- RuSi [Pm-3m], vacancy-mediated Sn diffusion, begun from Sn on an Ru site and an Ru vacancy, lowest pair configuration with Sn relocated to an Si site: r²SCAN net atomic charge of Sn from Bader analysis, lowest-energy state 0.67 e, m_Sn, lowest-energy state 0 μ_B, relaxation volume Ω_rel of the lowest-energy state 8.0 Å3, nearest tin-ruthenium separation in the lowest-energy state 2.62 Å, nearest tin-silicon separation in the lowest-energy state 2.62 Å
- VN [P-6m2], Sn migration by the vacancy mechanism, on V's site, paired with a vacancy of V: r²SCAN (remark: a structure wasn't relaxed in its final electronic state) net atomic charge of Sn from Bader analysis, lowest-energy state 1.76 e, m_Sn, lowest-energy state 0 μ_B, relaxation volume Ω_rel of the lowest-energy state 6.2 Å3, nearest tin-nitrogen separation in the lowest-energy state 2.10 Å
- V2N [P-31m], Sn on V's site: r²SCAN QTAIM atomic charge q(Sn) 0.23 e, μ(Sn) 0 μ_B, V_rel 8.4 Å3, closest Sn-N contact 2.20 Å, closest Sn-V contact 2.69 Å